Simulation summary

* CoSi<sub>2</sub>, type A step (close-packed edge, {100}-type riser) between (111) terraces, fluorite structure, unreconstructed, terrace ending in a whole Si-Co-Si layer, one layer high, from the vicinal (223) surface with terraces 15.2 Å wide, second lowest-energy edge termination in PBEsol at midway chemical potentials, whose least coordinated atom is Si with 5 neighbours, stoichiometric: RPBE on rescaled PBEsol geometries (remark: the same calculation in r2SCAN+rVV10 missed its lab check) step formation energy E<sub>step</sub> per unit cell along the step 984 meV, step line energy 258.4 meV/Å
* Mo (110), bare, reaction Hf(NMe2)4 → Hf(NMe2)3* + NMe2* (Hf(NMe2)4 = tetrakis(dimethylamido)hafnium) at a full inhibitor layer of bis(dimethylamino)dimethylsilane (bound by SiMe2(NMe2)2 → SiC6H17N2* + ½ H2; 2.0 per nm²), 1.54 nm² cell, gas at 10 Pa: transition-state theory on optB88-vdW//r2SCAN+rVV10 (remark: not checked against measurements; from a constrained structure, not a true saddle; the final products' energy is unknown; the inhibitors move aside, over an unknown barrier; with estimated vibrations) base-10 logarithm of the per-site net rate in s⁻¹ at 150 °C, assuming no competing reactions -44.2, base-10 logarithm of the per-site net rate in s⁻¹ at 250 °C, assuming no competing reactions -37.0, base-10 logarithm of the per-site net rate in s⁻¹ at 350 °C, assuming no competing reactions -32.0
* m-ZrO<sub>2</sub>, Zr-site Li (Li<sub>Zr</sub>), in its lowest form at each charge: HSE06 (remark: not checked against measurements) relaxation volume (charge state -3, electron reservoir at the VBM) 4.1 Å3, relaxation volume at charge -3, Fermi level at the bottom of the conduction band 5.8 Å3, slope of defect formation energy vs. (001) biaxial tensile strain, charge state -3, Fermi level at VBM -187 meV/%, strain sensitivity of the charged-state formation energy at the VBM, q = -3, uniaxial tensile stress along [100], signed per unit tensile strain -130 meV/%
* beta-SiC, Si-site Ga (Ga<sub>Si</sub>), charge -1, no free-carrier scattering, 1e20 defects/cm³: HSE06 (partly with r2SCAN force constants) + T-matrix and Boltzmann transport (remark: the same calculation in r2SCAN missed its lab check on dopants that give free carriers) average phonon-defect relaxation rate 1/τ at 2 THz, mass mismatch only 0.16 ns⁻¹, average phonon-defect relaxation rate 1/τ at 3 THz, mass mismatch only 1.0 ns⁻¹, average phonon-defect relaxation rate 1/τ at 4 THz, mass mismatch only 4.7 ns⁻¹, average phonon-defect relaxation rate 1/τ at 6 THz, mass mismatch only 81 ns⁻¹, average phonon-defect relaxation rate 1/τ at 8 THz, mass mismatch only 120 ns⁻¹, average phonon-defect relaxation rate 1/τ at 12 THz, mass mismatch only 49 ns⁻¹